{"formula": "HfZrIr₂", "sg": "No. 63", "xc": "r2SCAN", "shear modulus [GPa]": 75, "Young's modulus [GPa]": 201}